First-principles data

According to PBEsol+DMFT, Nb2OsNiSn2 (space group I-42d, tetragonal) has a largest screened d-shell local moment in the paramagnetic phase of 0.047 μ_B and a maximum equal-time d-shell moment of 1.727 μ_B.

According to DFT-PBEsol, Ga6PNSb4 (space group C222, orthorhombic) has a V/N of 23.5 Å³/atom.

At the MS2 level, rock-salt zirconium carbide shows a N(E) within ~0.4 eV of EF of 0.146 states/eV per atom.

According to HSE06+D3(BJ), Zr3S5Te (space group P3m1, trigonal) has a V/N of 22.4 Å³/atom.